With HSE06 hybrid DFT, we obtain for SnCd$_2$S$_2$Se in I4mm, #107 (+0.75% biaxial strain in the (110) plane) a density of states within about 0.2 eV of the Fermi level of 0.082 states/eV per atom.
Calculations on PbSnCdSe3 in I4mm with HSE06 hybrid DFT yield a density of states within about 0.2 eV of the Fermi level of 0.034 states/eV per atom.
Calculations on B2 NiAl in Pm-3m with HSE06 hybrid DFT yield a density of states within about 0.2 eV of the Fermi level of 0.287 states/eV per atom and a mean Fermi velocity of 10.62 10⁵ m/s.
With TASK, we obtain for InGa$_2$B$_2$Bi$_5$ in R3m, #160 a density of states within about 0.2 eV of the Fermi level of 0.140 states/eV per atom.
With DFT (PBEsol), we obtain for Cd3Sn2Se2Te3 in C2/m (on the lattice of Pb3Sn2Se2Te3) a density of states within about 0.2 eV of the Fermi level of 0.074 states/eV per atom.
With r2SCAN meta-GGA, we obtain for Li$_3$MgAl$_4$ in P-4m2, #115 (on the lattice of Li3MgIn4) a density of states within about 0.2 eV of the Fermi level of 0.354 states/eV per atom.
Calculations on Y$_5$CSe$_4$ in I4/m, #87 with WC yield a density of states within about 0.2 eV of the Fermi level of 0.450 states/eV per atom.
Calculations on MnCo$_2$In$_3$ in P4/mmm, #123 with DFT (PBEsol) yield a density of states within about 0.2 eV of the Fermi level of 0.598 states/eV per atom, a spin polarisation near the Fermi level of -20.94 %, a shear modulus (Hill average) of 54.49 GPa, a Young's modulus (Hill average) of 142.1 GPa, an elastic constant C11 of 178.6 GPa and an elastic constant C12 of 81.93 GPa.